Formula, Space group, Case, Functional, Volume [Å³ per atom]
ordered Ge0.5Si4.5C2, Cm, +1% biaxial strain in the (100) plane, r²SCAN, 14.4